{"formula": "β-Si3N4(0001) with 6.0 NH2 and 6.0 NH per nm²", "case": "Cl atom (in Cl2Si; bonded to Si; one of 2 alike) of reacted SiCl2 (turned into Cl2H2NSi (with NH2 from the slab, on Si)), coverage 0.67 per nm²", "xc": "HSE06 ΔSCF on r2SCAN+rVV10 geometries", "remark": "its lab check passed, but had no case like this; other products may be lower", "Cl 2p3/2 core ionization energy (relative to the vacuum level of the surface with no adsorbate, calibrated using one experimental peak) [eV]": 203.47}
{"formula": "monoclinic hafnium dioxide", "sg": "P2_1/c", "case": "Nb–vacancy complex (Nb_{Hf}–V_{O}), 4-coordinate O site, mean O–Hf bond length 2.20 Å, spin-only moments 2 μB (charge -1) and 1 μB (charge -2)", "xc": "r2SCAN + one-dimensional multiphonon theory with HSE06 coupling", "remark": "such values missed their lab check badly, and real capture can be far faster", "direct multiphonon electron capture cross-section at 300 K, charge state -1 [cm²]": 3.5e-19}
{"formula": "amorphous InGaO_x (In/Ga = 1/1)", "case": "Ga atom (bonded to 4 O; 3.78 Å from the defect) at an O vacancy holding one H (charge -1; as H on metal; the missing O was bonded to 2 In and 1 Ga; nearest metals In at 1.8 Å, In at 2.1 Å, Ga at 2.1 Å, In at 3.7 Å and Ga at 3.7 Å)", "xc": "r2SCAN", "remark": "such values missed their lab check; a learned potential made the glass; metals trap two of the electrons, and in HSE06 such forms are almost never as stable as charge +1", "⁷¹Ga C_Q [MHz]": 21.8, "electric-field-gradient (EFG) asymmetry η": 0.42}
{"formula": "AbA-CbC-stacked bilayer of Janus MoSSe (Se-Mo-S, bottom to top) on MoSe2", "case": "bottom-up stacking notation, uppercase anions, strained into a commensurate 1×1 cell", "xc": "rev-vdW-DF2", "remark": "not checked against measurements; sensitive to the choice of valence shells", "total energy relative to the AbA BaB configuration [meV per unit cell]": 26.45, "spacing of the atomic planes bounding the van der Waals gap [angstrom]": 3.296}
{"formula": "MoOCl3(ads) → MoOCl2(ads) + Cl(ads) on the Mo(321) surface", "xc": "harmonic transition-state theory on rev-vdW-DF2", "remark": "this method missed its lab check on barriers; it probably has a faster way to split; no saddle, as the path falls straight to the products", "base-10 logarithm of the forward reaction rate constant in s⁻¹ at 200 °C": 12.5, "base-10 logarithm of the forward reaction rate constant in s⁻¹ at 300 °C": 12.5, "base-10 logarithm of the forward reaction rate constant in s⁻¹ at 400 °C": 12.5, "base-10 logarithm of the per-site reverse rate constant in s⁻¹ at 300 °C and unit coverages": 5.5, "log10 of the reaction probability per gas-surface collision at 300 °C": 0.0}
{"formula": "gas-phase reaction SiH2(NEt2)2 → SiH3(NEt2) + EtN=CHMe", "xc": "transition-state theory on ωB97M-V//PBE0-D3(BJ)", "remark": "not checked against measurements", "log10 k_uni (s⁻¹) in the high-pressure limit at 200 °C": -20.2, "log10 k_uni (s⁻¹) in the high-pressure limit at 300 °C": -14.4, "log10 k_uni (s⁻¹) in the high-pressure limit at 400 °C": -10.3}
{"formula": "CH3N(CH)CH2 adsorbed on the Al-terminated RuAl(100) surface", "xc": "r2SCAN+rVV10//rev-vdW-DF2", "remark": "the same calculation in rev-vdW-DF2 missed its lab check", "formation energy referenced to gas-phase CH4, NH3 and H2 [eV]": 3.42}
{"formula": "rock-salt ZnO doped with 25 at.% Mg (cation basis)", "case": "fully relaxed, single Zn36Mg12O48 SQS", "xc": "r2SCAN", "remark": "the same calculation in r2SCAN+rVV10 missed its lab check", "total energy relative to the wurtzite structure [meV per formula unit]": 100.8}
{"formula": "one Re atom on free-standing graphene with a single C vacancy", "case": "at the transition state for passing through", "xc": "r2SCAN+rVV10", "absolute out-of-plane displacement from the sheet mid-plane [angstrom]": 0.32, "q_Bader(Re) [e]": 1.21, "local magnetic moment on the Re atom from Hirshfeld partitioning [μB]": 1.76, "net magnetic moment (spin) [μB]": 3, "d_min(Re–C) [angstrom]": 1.82, "energy cost of deforming the sheet [eV]": 3.20}
{"formula": "wurtzite GaN", "sg": "P63mc", "case": "interstitial Ga, charge +3, atom: Ga with 6 N at 1.95 to 2.49 Å and 6 Ga at 2.41 to 2.58 Å, part of the defect", "xc": "PBEsol ΔSCF on r2SCAN geometries", "remark": "such values missed their lab check, which had only other elements", "change in gallium 2p binding energy from its perfect-crystal value [eV]": 2.69}
{"formula": "gas-phase dissociative ionization e⁻ + RhMeF → RhMe⁺ + F + 2 e⁻", "xc": "B2GP-PLYP-D3(BJ)//ωB97X-D3(BJ)", "remark": "not checked against measurements; spin-contaminated", "E_th (thermochemical, 0 K) [eV]": 11.78}
{"formula": "coherent epitaxial Ti film on Rh(111)", "xc": "r2SCAN+rVV10", "misfit strain ε_m of the film, referenced to its own hcp (0001) (tensile positive) [%]": -8.5}
{"formula": "amorphous InGaZnO4 (cooled at 270 K/ps)", "case": "Ga atom (neighbours O at 1.86, 1.89, 1.89 and 1.92 Å; H at 1.80 Å; nearest metal Zn at 2.97 Å; 1.8 Å from the defect) at interstitial H (charge -1; as H on metal; nearest metals Ga at 1.8 Å, Zn at 1.8 Å, Zn at 2.0 Å, Ga at 2.7 Å and In at 3.5 Å)", "xc": "LAK on r2SCAN geometries", "remark": "such values missed their lab check; a learned potential made the glass; usually not the lowest form at this charge", "⁷¹Ga C_Q [MHz]": 7.7, "electric-field-gradient (EFG) asymmetry η": 0.49}
{"formula": "first transition state in the aqueous cleavage of the Sn-O bond of Sn(OH)3-OZn(OH)(H2O)2 (a cluster model of an oxide of In, Ga, Zn or Sn, such as IGZO or ITO) by HF with H3O⁺", "case": "3 further explicit waters, etchant at 1 mol/L, its parts already together, a path on which the metal first binds the new group; at this point: Sn-F forms", "xc": "B3LYP-D4/C-PCM", "internuclear distance of the scissile Sn–O bond to the leaving group [angstrom]": 2.023, "magnitude of the unstable-mode frequency [cm^-1]": 100, "length of the forming Sn–F bond [angstrom]": 2.921, "∠(incoming group···central atom–leaving group) [degrees]": 75}
{"formula": "aqueous conversion of [Co(H2O)6]³⁺ (octahedral, singlet) to [Co(H2O)6]³⁺ (octahedral, quintet)", "xc": "ωB97M-V/SMD//B3LYP-D4 with no outer waters", "remark": "not checked against measurements", "Gibbs energy change under standard-state conditions at 25 °C [kJ mol⁻¹]": 48.0}
{"formula": "HfO2 with the monoclinic P21/c structure and dual cation substitution by Ga (12.5%) and Ta (12.5%)", "case": "fully relaxed, single Hf24Ga4Ta4O64 SQS", "xc": "LDA", "one third of the trace of the static dielectric tensor at fixed strain": 19.0, "lowest principal static dielectric constant at constant strain": 15.9, "middle principal static relative permittivity at fixed strain": 19.7, "largest principal static dielectric constant at fixed strain": 21.4}